Relaxed structures from a DFT study of In on Si's site near the interface of amorphous SiO2 on amorphous InGaZnO4

They can include metastable forms and reference structures, such as a clean host or a free molecule. Learned potentials proposed many of the starting structures, and made any amorphous part.

A periodic cell (Ga20In21O150Si34Zn20, charge +1), relaxed in HSE06:
245
Lattice="11 0 0 0 11 0 0 0 26.3236" pbc="T T T"
Si 9.412 10.11 0.064
O 9.981 0.568 0.201
O 7.746 10.101 0.204
O 6.83 1.931 0.308
Si 2.879 7.683 0.287
Zn 9.252 2.242 0.42
Zn 0.378 5.739 0.581
Ga 6.349 0.222 0.748
O 9.463 6.11 0.708
O 1.845 2.197 0.769
O 6.737 7.425 0.777
O 1.337 7.547 0.776
In 5.207 6.07 0.959
O 9.919 9.083 1.227
O 2.946 10.465 1.177
O 3.997 7.855 1.469
In 8.573 7.525 1.896
O 9.034 3.142 2.091
O 0.827 4.749 2.246
Ga 0.551 8.592 2.217
In 1.946 0.943 2.358
O 5.9 10.824 2.447
O 4.33 5.218 2.592
Zn 4.397 9.428 2.621
Zn 2.603 4.229 2.893
Ga 10.582 3.56 2.953
O 5.912 2.73 3.138
O 10.411 7.336 3.133
O 0.636 10.343 3.083
Zn 7.77 2.352 3.278
O 1.961 8.188 3.408
O 0.432 2.039 3.476
O 3.056 2.459 3.575
O 7.904 8.493 3.634
Zn 3.478 6.995 3.747
O 3.403 10.772 3.684
Ga 5.539 4.408 3.781
O 6.947 5.579 3.883
Zn 7.23 10.261 3.852
In 4.934 1.159 4.105
Zn 0.509 5.978 4.118
O 8.449 0.776 4.174
O 4.926 8.172 4.272
Ga 1.97 9.807 4.381
O 2.37 5.55 4.525
O 10.176 4.456 4.562
In 10.503 0.607 4.671
Zn 6.615 7.331 4.871
In 9.619 8.17 4.88
Ga 2.439 2.093 5.304
O 6.075 10.856 5.31
O 4.707 4.526 5.433
In 8.245 4.87 5.429
O 1.567 0.496 5.535
O 7.135 3.112 5.582
O 10.57 9.745 5.653
O 8.415 6.876 5.892
O 2.573 9.005 5.91
O 4.15 1.823 5.995
O 0.111 6.944 6.017
Zn 4.87 9.276 5.997
Ga 3.047 4.922 6.205
O 9.953 1.805 6.325
In 7.797 1.232 6.353
O 1.764 3.478 6.357
Zn 10.758 3.579 6.368
Ga 1.661 7.636 6.699
Ga 5.546 3.512 6.778
O 6.143 7.957 6.959
O 9.367 4.736 7.291
O 2.814 6.362 7.29
O 8.171 10.44 7.298
In 1.983 10.494 7.414
Ga 9.925 6.549 7.502
Zn 10.02 9.815 7.567
Ga 4.452 0.957 7.747
O 6.058 1.837 7.654
O 6.547 4.905 7.651
O 4.195 10.144 7.658
O 3.914 3.927 7.89
Ga 7.474 8.843 7.87
O 9.183 8.101 8.182
O 2.692 1.27 8.282
O 1.44 8.61 8.297
Zn 10.252 1.632 8.39
Ga 2.305 3.044 8.448
Zn 5.689 6.617 8.394
O 8.397 2.217 8.478
O 0.229 10.974 8.473
Ga 7.892 4.023 8.631
O 0.328 6.118 8.73
O 0.467 3.222 8.768
In 2.254 6.921 9.417
O 4.293 7.622 9.447
Ga 6.73 1.528 9.463
O 6.844 9.186 9.582
O 4.979 0.715 9.739
Ga 10.729 4.665 9.673
Zn 4.75 4.076 9.836
In 4.73 9.596 9.789
O 6.552 3.353 9.94
O 8.903 4.921 9.91
Zn 0.833 9.634 10.077
O 3.052 3.041 10.241
O 6.299 6.205 10.408
O 3.468 5.559 10.568
O 2.795 10.128 10.744
O 7.624 0.771 10.864
In 8.297 9.764 10.944
O 10.257 10.404 10.897
In 3.08 1.135 10.988
O 1.366 7.98 11.085
Ga 7.918 5.867 11.22
O 0.509 4.998 11.31
Ga 4.771 6.738 11.302
O 9.754 2.548 11.452
Zn 2.327 4.28 11.538
O 8.984 7.283 11.68
Ga 10.566 0.945 11.906
In 7.742 2.669 11.871
O 1.262 1.64 12.011
O 4.76 8.532 11.986
O 5.71 2.547 12.337
In 0.121 6.929 12.361
Zn 10.567 3.872 12.636
O 7.599 4.66 12.572
In 2.694 8.94 12.715
O 7.591 9.527 12.864
O 3.595 1.158 13.041
O 4.58 5.74 13.028
O 2.21 6.897 13.355
O 9.917 0.083 13.461
Si 5.106 1.563 13.504
O 2.471 4.208 13.462
Zn 8.52 7.921 13.528
Ga 5.764 9.223 13.489
O 5.934 0.17 13.612
O 10.316 5.524 13.692
O 10.415 8.424 13.692
O 1.376 10.176 13.71
Zn 7.903 0.227 13.934
In 5.948 4.242 13.881
Si 3.138 5.666 13.864
In 1.932 2.091 14.029
O 8.247 2.159 14.062
O 10.883 2.716 14.148
Si 10.857 9.91 14.142
O 6.619 7.734 14.32
O 4.089 9.246 14.458
O 5.092 2.555 14.748
Si 9.509 2.61 15.009
Si 9.809 5.529 15.226
O 8.662 6.694 15.347
O 3.477 5.72 15.436
O 6.403 5.3 15.502
O 9.182 4.09 15.59
Si 7.013 6.745 15.555
O 10.457 10.06 15.718
O 2.075 2.029 16.008
Si 4.088 9.719 16.027
O 9.793 1.602 16.236
O 0.034 5.882 16.203
O 5.439 10.592 16.184
O 7.96 10.848 16.28
O 2.812 10.57 16.483
Si 9.568 0.054 16.617
Si 3.642 5.161 16.949
O 4.42 3.775 16.955
O 6.678 7.446 16.96
O 4.244 8.481 17.032
Si 6.572 0.233 17.104
Si 2.508 1.028 17.163
O 6.347 1.819 17.27
O 2.149 4.985 17.548
Si 0.643 5.543 17.649
Si 5.024 2.593 17.842
Si 5.298 7.531 17.8
O 4.508 6.139 17.909
O 3.842 1.491 17.986
O 9.914 10.781 18.156
O 1.329 0.857 18.266
O 10.686 4.467 18.383
O 0.667 6.914 18.503
O 6.624 10.557 18.561
Si 10.95 0.656 19.058
O 5.526 3.256 19.243
O 5.808 8.127 19.22
O 10.149 2.038 19.326
O 2.743 8.14 19.627
Si 10.491 3.56 19.694
Si 6.013 9.654 19.737
Si 1.383 7.291 19.885
O 4.513 10.091 20.183
O 3.281 3.802 20.378
Si 4.864 3.946 20.534
O 0.226 10.905 20.454
O 0.815 3.497 20.581
O 9.331 4.216 20.644
O 1.72 5.967 20.741
O 0.409 8.271 20.73
O 5.146 5.515 20.792
Si 3.506 8.983 20.789
O 6.968 9.814 21.02
Si 2.001 4.413 21.137
Si 0.776 9.714 21.377
O 2.373 9.786 21.621
O 4.279 7.915 21.719
O 5.398 3.148 21.833
Si 5.163 6.59 22.006
O 6.737 7.021 22.035
Si 9.089 4.034 22.218
O 7.986 2.894 22.456
Si 7.024 10.386 22.53
O 6.33 0.842 22.63
Si 6.473 2.426 22.746
O 2.144 4.29 22.718
O 9.128 8.009 22.773
O 0.091 9.787 22.836
O 8.595 10.595 22.912
O 10.457 3.718 22.999
O 8.587 5.394 22.984
Si 7.978 6.914 23.003
O 4.696 5.987 23.423
Si 9.627 9.445 23.362
O 6.365 9.368 23.568
In 2.979 5.24 24.227
O 6.16 2.903 24.273
Si 0.03 3.73 24.5
O 0.959 2.405 24.641
O 7.553 6.952 24.587
O 9.659 9.344 24.979
O 2.864 0.58 25.131
O 0.86 5.016 25.091
O 3.435 3.166 25.203
O 9.634 3.649 25.427
In 6.581 8.674 25.409
O 3.055 8.849 25.48
Si 2.2 1.994 25.569
In 8.332 5.313 25.585
Si 5.992 3.064 25.832
O 3.425 6.237 26.018
Si 3.469 10.349 25.997
O 5.124 10.337 25.992
O 4.376 3.005 26.282
O 6.483 4.555 26.301

A periodic cell (Ga20In21O150Si34Zn20, net moment 1 μB), relaxed in HSE06:
245
Lattice="11 0 0 0 11 0 0 0 26.3236" pbc="T T T"
O 6.471 4.541 0.025
Si 9.441 10.12 0.071
Si 2.901 7.729 0.241
O 7.773 10.08 0.207
O 10.015 0.566 0.28
O 7.076 1.907 0.327
Zn 9.177 2.219 0.405
O 4.623 2.659 0.395
Zn 0.384 5.772 0.571
O 9.467 6.103 0.714
O 1.357 7.573 0.727
Ga 6.396 0.248 0.751
O 6.734 7.403 0.766
O 1.996 2.373 0.871
In 5.189 6.056 0.957
O 9.954 9.064 1.204
O 2.937 10.472 1.171
O 4.029 7.877 1.422
In 8.594 7.537 1.855
O 9.085 3.143 2.108
Zn 2.683 3.826 2.162
Ga 0.567 8.594 2.187
In 1.942 0.899 2.34
O 0.903 4.755 2.261
O 5.912 10.822 2.435
O 4.177 5.163 2.534
Zn 4.4 9.421 2.592
Ga 10.626 3.561 2.955
O 5.915 2.707 3.148
O 10.457 7.322 3.124
O 0.626 10.346 3.077
Zn 7.78 2.389 3.256
O 2.017 8.233 3.308
O 0.483 2.047 3.507
O 3.091 2.419 3.515
O 7.938 8.525 3.55
Ga 5.422 4.372 3.726
Zn 3.46 6.975 3.721
O 3.417 10.739 3.679
O 6.864 5.51 3.754
Zn 7.253 10.277 3.825
Zn 0.583 5.937 4.032
In 4.928 1.131 4.084
O 8.448 0.803 4.164
O 4.933 8.158 4.229
Ga 1.979 9.79 4.366
O 10.184 4.48 4.543
In 10.501 0.596 4.657
Zn 6.605 7.313 4.659
O 2.289 6.004 4.929
In 9.613 8.107 4.875
Ga 2.405 2.099 5.228
O 6.093 10.842 5.299
O 4.651 4.509 5.406
In 8.217 4.894 5.357
O 1.57 0.47 5.517
O 7.136 3.13 5.601
O 10.518 9.732 5.613
O 8.226 6.899 5.737
O 2.57 8.949 5.878
O 4.117 1.812 5.957
Zn 4.893 9.244 5.983
O 0.018 6.947 6.097
In 7.784 1.217 6.33
O 9.946 1.81 6.306
O 1.74 3.478 6.307
Zn 10.725 3.599 6.348
Ga 3.046 4.909 6.282
Ga 1.735 7.464 6.557
Ga 5.538 3.501 6.74
O 6.078 7.985 7.042
O 9.314 4.775 7.261
O 8.172 10.446 7.329
In 1.967 10.415 7.383
O 2.842 6.306 7.455
Zn 10.017 9.747 7.527
O 6.032 1.816 7.626
Ga 9.981 6.525 7.614
O 4.179 10.137 7.632
Ga 4.41 0.956 7.695
O 6.478 4.894 7.672
O 3.89 3.854 7.872
Ga 7.444 8.85 7.875
O 9.133 8.059 8.161
O 1.408 8.541 8.233
O 2.654 1.222 8.267
Zn 10.226 1.584 8.339
Ga 2.271 2.992 8.437
Zn 5.651 6.623 8.403
O 0.207 10.926 8.445
O 8.377 2.22 8.457
Ga 7.872 4.03 8.595
O 0.435 3.181 8.75
O 0.314 6.057 8.829
Ga 6.707 1.53 9.431
In 2.239 6.932 9.424
O 4.282 7.636 9.509
O 6.838 9.209 9.599
O 4.958 0.72 9.728
Ga 10.715 4.579 9.732
Zn 4.726 4.071 9.798
In 4.722 9.61 9.758
O 6.532 3.347 9.931
O 8.888 4.882 9.913
Zn 0.822 9.615 10.029
O 3.021 3.026 10.227
O 6.305 6.221 10.417
O 3.484 5.543 10.575
O 2.785 10.119 10.74
O 7.611 0.794 10.845
In 8.29 9.8 10.93
O 10.26 10.403 10.893
In 3.08 1.123 10.98
O 1.35 7.982 11.095
Ga 7.918 5.861 11.213
O 0.512 4.96 11.348
Ga 4.77 6.745 11.302
O 9.761 2.548 11.457
Zn 2.345 4.276 11.542
O 8.998 7.258 11.685
In 7.735 2.687 11.832
Ga 10.573 0.938 11.903
O 1.266 1.628 12.024
O 4.753 8.53 12.016
O 5.717 2.552 12.353
In 0.116 6.913 12.364
O 7.599 4.658 12.572
Zn 10.564 3.858 12.668
In 2.691 8.935 12.707
O 7.59 9.534 12.85
O 3.603 1.156 13.038
O 4.582 5.745 13.048
O 2.207 6.889 13.368
O 9.925 0.078 13.461
Si 5.109 1.566 13.515
O 2.482 4.2 13.468
Zn 8.517 7.925 13.512
Ga 5.763 9.226 13.493
O 5.939 0.174 13.627
O 10.296 5.517 13.698
O 10.41 8.416 13.7
O 1.379 10.159 13.726
Zn 7.909 0.233 13.911
In 5.949 4.242 13.88
Si 3.14 5.66 13.878
In 1.944 2.092 14.028
O 8.256 2.157 14.059
Si 10.857 9.9 14.147
O 10.892 2.71 14.173
O 6.641 7.752 14.335
O 4.095 9.255 14.474
O 5.084 2.559 14.759
Si 9.508 2.602 15.016
Si 9.803 5.518 15.233
O 8.668 6.689 15.376
O 6.4 5.309 15.499
O 3.47 5.699 15.455
O 9.172 4.08 15.599
Si 7.02 6.749 15.565
O 10.449 10.056 15.723
O 2.107 2.047 16.006
Si 4.094 9.733 16.036
O 9.793 1.598 16.245
O 0.048 5.849 16.189
O 5.436 10.618 16.203
O 7.958 10.852 16.3
O 2.812 10.579 16.489
Si 9.566 0.051 16.627
O 4.437 3.786 17.018
Si 3.639 5.161 16.977
O 6.678 7.443 16.972
O 4.255 8.499 17.045
Si 6.576 0.247 17.124
Si 2.518 1.041 17.163
O 6.352 1.832 17.305
O 2.143 4.984 17.576
Si 0.642 5.565 17.652
Si 5.301 7.543 17.813
Si 5.029 2.591 17.897
O 4.496 6.159 17.923
O 3.845 1.488 18.006
O 1.326 0.881 18.25
O 9.923 10.786 18.166
O 10.662 4.537 18.428
O 0.677 6.987 18.42
O 6.632 10.566 18.577
Si 10.954 0.684 19.052
O 5.819 8.14 19.229
O 10.149 2.067 19.296
O 5.517 3.207 19.323
O 2.75 8.18 19.598
Si 10.48 3.582 19.711
Si 1.377 7.343 19.819
Si 6.022 9.666 19.756
O 4.521 10.104 20.195
O 3.282 3.83 20.431
O 0.252 10.953 20.453
O 0.819 3.506 20.569
Si 4.866 3.935 20.604
O 1.693 5.988 20.62
O 9.318 4.181 20.689
O 0.404 8.317 20.672
O 5.197 5.503 20.799
Si 3.516 8.985 20.785
O 6.971 9.833 21.038
Si 1.975 4.469 21.12
Si 0.784 9.739 21.359
O 2.379 9.78 21.62
O 4.293 7.902 21.689
O 5.356 3.163 21.938
Si 5.196 6.591 22.007
O 6.768 7.035 22.037
Si 9.087 4.016 22.271
O 7.935 2.929 22.529
Si 7.02 10.402 22.554
O 6.317 0.851 22.658
O 2.037 4.454 22.698
O 9.142 8.03 22.781
O 0.092 9.809 22.809
Si 6.435 2.434 22.853
O 8.592 10.614 22.926
O 10.443 3.646 23.047
O 8.632 5.414 22.994
Si 8.004 6.922 23.016
O 4.731 5.991 23.415
Si 9.637 9.469 23.362
O 6.366 9.37 23.581
In 3.035 5.181 24.233
O 6.143 2.838 24.396
Si 10.997 3.72 24.563
O 7.571 6.965 24.595
O 0.908 2.407 24.819
O 9.705 9.386 24.974
O 3.378 3.319 25.129
O 0.803 5.03 25.116
O 2.878 0.693 25.202
O 9.573 3.651 25.446
In 6.562 8.677 25.426
O 3.081 8.924 25.459
Si 2.318 2.179 25.601
In 8.298 5.31 25.613
Si 6.022 2.994 25.979
O 3.444 6.286 25.978
Si 3.487 10.426 25.994
O 5.147 10.387 26

A periodic cell (Ga20In21O150Si34Zn20, charge -1), relaxed in HSE06:
245
Lattice="11 0 0 0 11 0 0 0 26.3236" pbc="T T T"
O 6.345 4.436 0.125
Si 9.382 10.121 0.101
O 7.723 10.17 0.224
O 10.133 0.49 0.295
O 7.392 1.944 0.328
Zn 9.358 2.179 0.325
Si 2.831 7.763 0.252
O 4.998 1.913 0.401
Zn 0.323 5.793 0.568
Ga 6.211 0.439 0.706
O 1.289 7.598 0.748
O 9.395 6.058 0.764
O 6.687 7.38 0.796
O 2.097 2.419 0.885
In 5.116 6.058 0.911
O 9.855 9.044 1.242
O 2.942 10.48 1.163
O 3.942 7.88 1.466
In 8.522 7.5 1.903
O 9.245 3.126 2.057
Zn 2.697 3.861 2.17
Ga 0.493 8.621 2.188
In 1.977 0.916 2.307
O 0.933 4.806 2.277
O 5.901 10.855 2.424
O 4.197 5.161 2.538
Zn 4.415 9.473 2.535
Zn 7.823 2.337 2.986
Ga 10.698 3.59 2.988
O 10.403 7.322 3.132
O 0.612 10.393 3.054
O 5.997 2.747 3.192
O 1.91 8.225 3.353
O 3.149 2.436 3.495
O 0.587 2.101 3.594
O 7.9 8.523 3.605
Ga 5.46 4.406 3.731
Zn 3.449 7.04 3.681
O 3.409 10.744 3.676
O 6.888 5.564 3.788
Zn 7.254 10.305 3.761
In 4.937 1.162 4.044
Zn 0.61 6.003 4.014
O 8.454 0.839 4.092
O 4.927 8.19 4.228
Ga 1.961 9.812 4.355
In 10.491 0.622 4.626
O 10.22 4.507 4.561
Zn 6.593 7.337 4.755
O 2.312 6.042 4.931
In 9.6 8.126 4.879
Ga 2.371 2.105 5.17
In 8.252 4.892 5.328
O 6.118 10.889 5.279
O 4.667 4.531 5.41
O 1.552 0.47 5.516
O 10.478 9.769 5.605
O 7.136 3.189 5.695
O 8.275 6.886 5.804
O 4.081 1.802 5.928
O 2.565 8.972 5.875
Zn 4.877 9.292 5.94
O 0.028 6.985 6.095
In 7.751 1.235 6.266
O 9.921 1.827 6.285
O 1.747 3.484 6.296
Ga 3.05 4.917 6.264
Zn 10.732 3.609 6.358
Ga 1.753 7.472 6.536
Ga 5.551 3.546 6.761
O 6.083 8.005 6.994
O 9.312 4.783 7.28
O 8.143 10.498 7.343
In 1.955 10.434 7.372
O 2.832 6.303 7.458
Zn 9.992 9.797 7.512
Ga 4.392 0.978 7.642
O 6.009 1.832 7.626
Ga 9.945 6.561 7.577
O 4.187 10.155 7.613
O 6.447 4.936 7.738
Ga 7.434 8.881 7.85
O 3.886 3.86 7.866
O 9.126 8.106 8.165
O 1.429 8.567 8.243
O 2.652 1.225 8.28
Zn 10.199 1.602 8.317
Ga 2.265 2.998 8.414
Zn 5.647 6.661 8.398
O 0.194 10.953 8.44
O 8.365 2.24 8.467
Ga 7.871 4.047 8.589
O 0.429 3.206 8.724
O 0.281 6.107 8.82
Ga 6.698 1.533 9.41
In 2.231 6.94 9.414
O 4.282 7.649 9.5
O 6.818 9.201 9.578
O 4.951 0.725 9.741
Ga 10.708 4.613 9.698
In 4.705 9.629 9.729
Zn 4.723 4.083 9.777
O 6.523 3.347 9.94
O 8.881 4.871 9.932
Zn 0.818 9.609 10.007
O 3.01 3.039 10.216
O 6.308 6.241 10.439
O 3.479 5.557 10.571
O 2.776 10.122 10.739
O 7.603 0.789 10.829
In 8.278 9.797 10.896
O 10.255 10.38 10.892
In 3.083 1.13 10.959
O 1.351 7.981 11.1
Ga 7.915 5.859 11.223
O 0.506 4.959 11.329
Ga 4.766 6.752 11.303
O 9.755 2.524 11.461
Zn 2.341 4.284 11.53
O 9.003 7.252 11.688
In 7.728 2.692 11.801
Ga 10.573 0.919 11.892
O 1.264 1.613 12.02
O 4.74 8.526 12.024
O 5.722 2.549 12.363
In 0.114 6.905 12.358
Zn 10.567 3.842 12.647
O 7.601 4.651 12.579
In 2.683 8.936 12.695
O 7.579 9.531 12.823
O 3.601 1.155 13.03
O 4.578 5.737 13.049
O 2.204 6.882 13.374
O 9.925 0.066 13.459
Si 5.104 1.562 13.516
O 2.474 4.193 13.46
Zn 8.515 7.934 13.501
Ga 5.757 9.225 13.487
O 5.935 0.169 13.631
O 10.297 5.501 13.687
O 10.409 8.406 13.707
O 1.378 10.151 13.738
Zn 7.908 0.234 13.869
In 5.948 4.233 13.876
Si 3.137 5.651 13.876
In 1.941 2.08 14.024
O 8.254 2.147 14.055
O 10.892 2.706 14.169
Si 10.854 9.892 14.152
O 6.652 7.763 14.342
O 4.092 9.257 14.474
O 5.071 2.555 14.762
Si 9.506 2.591 15.008
Si 9.803 5.503 15.221
O 8.672 6.676 15.372
O 6.394 5.311 15.491
O 3.47 5.678 15.454
O 9.164 4.069 15.59
Si 7.026 6.746 15.563
O 10.441 10.05 15.726
O 2.094 2.024 16.009
Si 4.096 9.73 16.036
O 9.793 1.592 16.242
O 0.052 5.822 16.175
O 5.431 10.623 16.207
O 7.954 10.849 16.314
O 2.811 10.565 16.501
Si 9.561 0.047 16.631
O 4.442 3.78 17.038
Si 3.641 5.153 16.98
O 6.688 7.43 16.977
O 4.268 8.49 17.034
Si 6.572 0.244 17.132
Si 2.511 1.026 17.173
O 6.346 1.829 17.319
O 2.144 4.975 17.574
Si 0.64 5.553 17.645
Si 5.307 7.537 17.813
Si 5.024 2.583 17.922
O 4.496 6.157 17.92
O 3.836 1.482 18.014
O 9.921 10.778 18.169
O 1.326 0.856 18.266
O 10.664 4.523 18.421
O 0.667 6.99 18.388
O 6.622 10.562 18.583
Si 10.951 0.663 19.07
O 5.818 8.137 19.227
O 10.157 2.052 19.305
O 5.512 3.183 19.352
O 2.737 8.195 19.57
Si 10.491 3.571 19.713
Si 1.379 7.334 19.787
Si 6.011 9.662 19.765
O 4.507 10.1 20.19
O 0.842 3.491 20.55
O 3.301 3.776 20.505
O 1.732 5.96 20.527
O 0.23 10.914 20.467
Si 4.886 3.908 20.652
O 9.339 4.178 20.689
O 0.401 8.278 20.667
O 5.197 5.484 20.809
Si 3.502 8.977 20.776
O 6.957 9.829 21.044
Si 1.981 4.467 21.117
Si 0.765 9.697 21.376
O 2.363 9.757 21.619
O 4.285 7.888 21.662
O 5.415 3.153 21.978
Si 5.186 6.581 22.016
O 6.755 7.025 22.058
Si 9.1 3.996 22.274
O 7.993 2.856 22.495
Si 7.037 10.378 22.569
O 6.333 0.825 22.702
O 1.984 4.545 22.686
O 9.123 7.973 22.835
O 0.084 9.733 22.831
Si 6.493 2.409 22.893
O 8.62 10.58 22.895
O 10.468 3.66 23.041
O 8.579 5.368 22.984
Si 7.969 6.876 23.065
O 4.707 5.995 23.416
Si 9.62 9.418 23.392
O 6.42 9.326 23.592
In 3.029 5.16 24.25
O 6.273 2.844 24.434
Si 0.022 3.775 24.561
O 7.522 6.896 24.642
O 0.948 2.482 24.866
O 9.637 9.359 25.003
O 0.787 5.106 25.111
O 2.88 0.73 25.193
O 3.44 3.413 25.19
O 9.596 3.689 25.43
In 6.586 8.713 25.481
O 2.972 8.949 25.462
Si 2.41 2.263 25.593
In 8.197 5.229 25.699
Si 6.114 2.831 26.041
O 3.394 6.336 25.976
O 5.114 10.259 25.996
Si 3.467 10.44 25.968

A periodic cell (Ga20In20O150Si35Zn20), relaxed in r2SCAN:
245
Lattice="11 0 0 0 11 0 0 0 26.3236" pbc="T T T"
O 4.494 2.668 0.126
O 6.551 4.436 0.05
Si 9.412 10 0.108
O 7.736 9.938 0.222
O 9.983 0.445 0.369
O 7.001 1.832 0.374
O 1.489 7.608 0.534
Zn 9.067 2.041 0.561
Zn 0.339 5.913 0.648
Ga 6.388 0.154 0.72
In 5.304 5.916 0.84
O 2.184 2.746 0.981
O 9.396 5.97 1.075
O 6.62 7.486 1.061
O 2.951 10.66 1.11
O 9.995 8.964 1.239
In 8.53 7.562 1.938
O 9.03 3.172 2.137
Ga 0.775 8.64 2.059
In 1.989 1.114 2.279
Zn 2.683 4.075 2.339
O 0.877 4.883 2.317
O 5.881 10.794 2.429
O 4.237 5.36 2.544
Zn 4.254 9.587 2.535
Ga 10.59 3.646 2.914
O 2.535 8.488 2.93
O 5.927 2.858 3.094
O 0.707 10.345 3.059
O 10.799 7.468 3.194
O 0.449 2.089 3.387
Zn 7.779 2.461 3.362
O 3.111 2.631 3.609
Ga 5.474 4.513 3.746
O 8.027 8.557 3.685
O 3.422 10.996 3.66
Zn 3.59 7.066 3.797
Zn 7.237 10.286 3.805
O 6.915 5.647 3.902
In 4.995 1.277 4.07
Zn 0.613 5.935 4.106
O 8.462 0.808 4.151
O 5.032 8.286 4.219
Ga 2.075 9.899 4.268
In 10.539 0.645 4.614
O 10.204 4.504 4.567
O 2.372 6.073 4.882
Zn 6.687 7.413 4.867
In 9.771 8.193 4.863
Ga 2.479 2.185 5.282
O 6.117 10.931 5.29
O 4.701 4.59 5.425
In 8.239 4.925 5.434
O 1.6 0.58 5.504
O 7.157 3.119 5.549
O 10.545 9.844 5.71
O 2.543 8.998 5.763
O 8.458 6.942 5.884
Zn 4.941 9.342 5.939
O 4.199 1.908 6.001
O 0.108 6.968 6.094
In 7.825 1.217 6.322
O 9.985 1.84 6.3
Ga 3.094 4.988 6.275
O 1.783 3.565 6.352
Zn 10.766 3.625 6.356
Ga 1.779 7.545 6.581
Ga 5.545 3.49 6.731
O 6.132 7.962 6.941
O 9.366 4.761 7.305
In 1.956 10.486 7.327
O 2.923 6.39 7.436
O 8.134 10.472 7.406
Ga 9.941 6.587 7.538
O 6.09 1.821 7.638
O 6.549 4.905 7.622
Zn 9.998 9.831 7.601
O 4.188 10.145 7.58
Ga 4.461 0.961 7.723
O 3.95 3.928 7.903
Ga 7.466 8.821 7.875
O 1.48 8.605 8.218
O 2.693 1.268 8.261
Zn 10.278 1.641 8.349
O 9.176 8.118 8.257
Ga 2.324 3.052 8.441
Zn 5.63 6.597 8.35
O 8.432 2.224 8.469
O 0.245 10.986 8.479
Ga 7.901 4.029 8.613
O 0.483 3.221 8.77
O 0.316 6.125 8.781
Ga 6.78 1.485 9.419
In 2.243 6.942 9.42
O 4.313 7.614 9.471
O 6.821 9.107 9.596
O 4.992 0.702 9.708
Ga 10.726 4.65 9.685
Zn 4.781 4.096 9.84
In 4.732 9.592 9.758
O 6.569 3.317 9.93
O 8.897 4.903 9.931
Zn 0.856 9.633 10.008
O 3.074 3.046 10.238
O 6.27 6.125 10.412
O 3.449 5.555 10.588
O 2.796 10.109 10.721
O 7.636 0.713 10.849
In 3.08 1.124 10.944
In 8.319 9.667 10.916
O 10.276 10.343 10.893
O 1.352 7.997 11.091
Ga 7.901 5.85 11.228
O 0.502 4.977 11.333
Ga 4.761 6.727 11.304
O 9.746 2.531 11.435
Zn 2.325 4.261 11.539
O 8.957 7.29 11.678
In 7.72 2.653 11.828
Ga 10.55 0.911 11.858
O 1.245 1.619 11.975
O 4.757 8.514 11.998
O 5.689 2.516 12.335
In 0.119 6.912 12.365
Zn 10.548 3.85 12.635
O 7.601 4.641 12.589
In 2.686 8.94 12.704
O 7.585 9.498 12.855
O 3.579 1.098 13.021
O 4.567 5.723 13.051
O 9.911 0.073 13.447
O 2.188 6.875 13.373
Si 5.08 1.526 13.502
O 2.45 4.173 13.464
Ga 5.758 9.195 13.494
O 5.918 0.137 13.63
Zn 8.515 7.905 13.55
O 10.277 5.509 13.692
O 10.408 8.41 13.712
O 1.372 10.186 13.727
Zn 7.896 0.205 13.846
In 5.934 4.206 13.884
Si 3.117 5.633 13.875
In 1.9 2.028 14.003
O 8.207 2.122 14.042
Si 10.847 9.907 14.148
O 10.853 2.698 14.15
O 6.622 7.715 14.339
O 4.078 9.209 14.465
O 5.048 2.516 14.753
Si 9.466 2.576 14.993
Si 9.776 5.48 15.23
O 8.653 6.669 15.394
O 6.376 5.274 15.515
O 3.443 5.667 15.457
O 9.104 4.053 15.564
Si 6.996 6.718 15.578
O 10.452 10.065 15.729
O 2.049 2 15.995
Si 4.067 9.674 16.037
O 9.746 1.59 16.24
O 0.02 5.732 16.214
O 5.424 10.534 16.229
O 7.945 10.784 16.332
O 2.781 10.529 16.467
Si 9.546 0.04 16.639
O 4.449 3.73 16.974
Si 3.627 5.093 16.965
O 6.638 7.411 16.985
O 4.197 8.428 17.039
Si 2.481 0.989 17.146
Si 6.563 0.168 17.154
O 6.339 1.76 17.306
O 2.14 4.854 17.574
Si 0.651 5.472 17.67
Si 5.252 7.49 17.823
Si 5.008 2.529 17.867
O 4.462 6.093 17.936
O 3.817 1.435 17.976
O 9.893 10.797 18.185
O 1.315 0.827 18.262
O 0.747 6.928 18.371
O 10.694 4.5 18.544
O 6.607 10.508 18.627
Si 10.955 0.637 19.093
O 5.758 8.081 19.25
O 5.454 3.151 19.301
O 10.215 2.041 19.411
O 2.776 8.172 19.587
Si 10.505 3.56 19.844
Si 1.426 7.293 19.777
Si 6 9.595 19.807
O 4.514 10.063 20.278
O 1.827 5.937 20.549
O 0.242 10.848 20.465
Si 4.894 3.829 20.642
O 0.404 8.203 20.64
O 3.297 3.672 20.673
O 0.823 3.53 20.758
O 9.328 4.141 20.811
O 5.161 5.426 20.779
Si 3.498 8.935 20.831
O 6.935 9.671 21.11
Si 2.02 4.48 21.209
Si 0.74 9.617 21.375
O 4.26 7.812 21.724
O 2.335 9.68 21.668
O 5.531 3.08 21.91
Si 5.128 6.48 22.006
O 6.677 6.84 22.251
Si 9.108 3.869 22.393
O 8.051 2.668 22.553
Si 6.952 10.224 22.648
O 6.281 0.699 22.722
O 2.124 4.727 22.805
O 0.008 9.63 22.797
Si 6.519 2.281 22.881
O 9.064 7.822 22.925
O 8.524 10.42 23.022
O 10.494 3.542 23.139
O 8.52 5.203 23.168
Si 7.921 6.733 23.239
O 4.503 5.769 23.344
Si 9.586 9.283 23.435
O 6.276 9.187 23.659
Si 3.045 5.358 23.967
O 6.192 2.772 24.381
O 2.376 6.733 24.543
Si 10.9 3.663 24.719
O 7.504 6.798 24.824
O 1.217 2.816 25.014
O 9.762 9.264 25.034
O 3.027 1.11 25.203
O 3.238 4.273 25.161
O 10.917 5.222 25.22
O 2.787 9.349 25.2
O 9.444 3.235 25.447
In 6.25 8.507 25.555
In 8.584 5.15 25.716
Si 2.683 7.804 25.718
Si 2.784 2.707 25.751
Si 3.429 10.702 25.885
Si 5.985 2.925 25.966
O 5.076 10.406 25.965
O 4.224 7.447 26.233
